(100) surface of HfF4, ligand transfer F* + In(CH3)3 → CH3* + InF(CH3)2, which hands CH3 to a top Hf atom (originally bonded to 6 F), 1.52 nm² slab cell / r²SCAN+rVV10 / r(C-Hf) at the TS, bond formed: 2.29 Å / r(In-F) at the TS, bond formed: 2.63 Å / interatomic In-C distance in the activated complex (bond cleaved by the reaction): 2.79 Å / interatomic F-Hf distance in the activated complex (bond cleaved by the reaction): 1.93 Å / ν_imag of the transition state (lower bound): 48 1/cm